DFT results

## ZrTiRh [Amm2, no. 38]
r2SCAN meta-GGA results
volume: 17.6 Å³/atom

## BaCuP [P63/mmc, no. 194]
r2SCAN meta-GGA results
computed band gap: 0.00 eV